When a (11-20)-oriented rhombohedral Cl6InLi2Rb surface (space group R-3, rhombohedral) (6.4 Å thick) is calculated with DFT (PBEsol), the E$_{vac}$ − E$_{CBM}$ is 3.85 eV.